At the r²SCAN level, triclinic SrB$_{4}$O$_{6}$F$_{2}$ in P$\bar{1}$ shows a m$_{e}$* at 4° from the ab-plane normal of 0.53 m₀, a m$_{e}$* (5° from [100]) of 0.73 m₀ and a conduction-band effective mass 19° off the ac-plane normal of 0.76 m₀.
At the r²SCAN level, orthorhombic CsPaUO$_{6}$ in Imma shows a m$_{e}$* along b of 10 m₀.
At the r2SCAN+rVV10 level, trigonal TlTaO$_{3}$ in P$\bar{3}$1c shows an electron mass m* in the basal (ab) plane of 0.48 m₀ and an electron m* (∥ c) of 0.62 m₀.
According to r2SCAN+U, orthorhombic SrNiF$_{4}$ in Cmc2$_{1}$ has an electron effective mass along [100] of 5.8 m₀ and an electron m* (∥ c) of 24 m₀.
At the r²SCAN level, Y6AmO12 in R-3 shows an electron mass m* in the basal (ab) plane of 9.6 m₀ and an electron m* (∥ c) of 10 m₀.
According to r²SCAN, rhombohedral RaGa$_{2}$As$_{2}$O$_{7}$ in R32 has an electron mass m* in the basal (ab) plane of 1.8 m₀ and an electron m* (∥ c) of 4.7 m₀.
According to r2SCAN+rVV10, monoclinic C$_{4}$H$_{7}$NO$_{4}$ in P2$_{1}$ has an electron m* at 18° relative to the c axis of 2.9 m₀, a m$_{e}$* along b of 3.0 m₀ and an electron effective mass at 18° from the normal to the bc plane of 10 m₀.
According to r2SCAN+rVV10, Na2DySbTe4 in P2/m has a m$_{e}$* along b of 0.14 m₀, a m$_{e}$* (2° from [100]) of 0.29 m₀ and a m$_{e}$* at 2° from the ab-plane normal of 0.45 m₀.
According to r2SCAN+rVV10, BaSrS2 in R-3m has an electron mass m* in the basal (ab) plane of 0.43 m₀ and an electron m* (∥ c) of 0.44 m₀.
At the r²SCAN level, InBaF5 in #19 shows a m$_{e}$* along b of 0.53 m₀, an electron effective mass along [100] of 0.56 m₀ and an electron m* (∥ c) of 0.71 m₀.
According to r²SCAN, monoclinic NaLi$_{2}$Nb$_{3}$N$_{6}$ in C2/m has a m$_{e}$* along b of 0.54 m₀, an electron mass 23° off the [101] direction of 0.57 m₀ and an electron mass 18° off the [10$\bar{1}$] direction of 1.0 m₀.
At the r²SCAN level, CaB6O10 in P21/c shows an electron mass 10° off the [10$\bar{1}$] direction of 0.59 m₀, a m$_{e}$* along b of 0.67 m₀ and an electron mass 14° off the [101] direction of 0.75 m₀.
According to r2SCAN+rVV10, orthorhombic Y$_{2}$Te$_{3}$ in Fddd has an electron effective mass along [100] of 0.34 m₀, an electron m* (∥ c) of 0.35 m₀ and a m$_{e}$* along b of 0.35 m₀.
At the r2SCAN+rVV10 level, C13H10O3S4 in P-1 shows an electron mass 9° off the [011] direction of 1.9 m₀ and an electron effective mass at 9° from the normal to the bc plane of 15 m₀.
At the r2SCAN+rVV10 level, monoclinic AgSe$_{2}$Cl in P2$_{1}$/c shows an electron mass 22° off the [101] direction of 0.69 m₀, an electron mass 4° off the [10$\bar{1}$] direction of 1.0 m₀ and a m$_{e}$* along b of 1.5 m₀.
At the r²SCAN level, orthorhombic KVO$_{3}$ in Pbcm shows an electron m* (∥ c) of 2.2 m₀, a m$_{e}$* along b of 14 m₀ and an electron effective mass along [100] of 19 m₀.
According to r²SCAN, NaAuSe2 in P21/c has a m$_{e}$* at 15° from the ab-plane normal of 0.68 m₀, a m$_{e}$* along b of 1.4 m₀ and a m$_{e}$* (15° from [100]) of 2.2 m₀.
According to r2SCAN+rVV10, monoclinic C$_{7}$H$_{7}$NO$_{6}$Zn in C2/c has an electron m* at 4° relative to the c axis of 2.7 m₀, an electron effective mass at 4° from the normal to the bc plane of 4.7 m₀ and a m$_{e}$* along b of 5.1 m₀.
At the r2SCAN+U level, orthorhombic CsTiVF$_{6}$ in Imma shows a m$_{e}$* along b of 2.4 m₀ and an electron m* (∥ c) of 48 m₀.
According to r2SCAN+rVV10, monoclinic Ca$_{2}$(O$_{2}$)Cl$_{2}$ in C2/m has a m$_{e}$* along b of 0.45 m₀ and a m$_{e}$* (3° from [100]) of 33 m₀.
At the r²SCAN level, monoclinic Na$_{2}$(BrO$_{3}$)(ClO$_{3}$) in P2$_{1}$ shows a m$_{e}$* along b of 5.3 m₀, an electron mass 16° off the [10$\bar{1}$] direction of 6.1 m₀ and an electron mass 16° off the [101] direction of 40 m₀.
According to r2SCAN+U, triclinic Li$_{2}$CdCrCl$_{6}$ in P1 has an electron m* (∥ c) of 2.2 m₀.
According to r²SCAN, monoclinic Mg$_{2}$C$_{3}$ in C2/m has a m$_{e}$* at 7° from the ab-plane normal of 0.17 m₀, a m$_{e}$* along b of 0.56 m₀ and a m$_{e}$* (7° from [100]) of 1.5 m₀.
At the r²SCAN level, monoclinic BaCuF$_{5}$ in C2/m shows a m$_{e}$* along b of 1.0 m₀ and a m$_{e}$* at 23° from the ab-plane normal of 14 m₀.